At the DFT-r2SCAN level, orthorhombic CaAl (space group Cmcm) shows an E_f of -0.26 eV atom⁻¹.
At the DFT-r2SCAN level, tetragonal TlAlF₄ (space group I4/mcm) shows an E_f of -3.26 eV atom⁻¹.
At the r²SCAN+rVV10 level, tetragonal TiNb₃Hg (space group I4mm) shows an E_f of -0.01 eV atom⁻¹.
At the r²SCAN+rVV10 level, rhombohedral Ba₂PdTe (space group R-3m) shows an E_f of -1.21 eV atom⁻¹.
According to r²SCAN+rVV10, monoclinic PdZrCl₆ (space group C2/c) has an E_f of -1.60 eV atom⁻¹.
In experiments on Hg2SO4 (P2/c), the formation enthalpy is -741.99 kJ/mol, or -1.0986 eV/atom (298 K). According to r²SCAN+rVV10, orthorhombic Hg₂SO₄ (space group Cmme) has an E_f of -1.07 eV atom⁻¹.
At the r²SCAN+rVV10 level, cubic BaHgI₂ (space group Fm-3m) shows an E_f of -1.48 eV atom⁻¹.
At the DFT-r2SCAN level, hexagonal BaSrSi₄ (space group P6/mmm) shows an E_f of -0.38 eV atom⁻¹.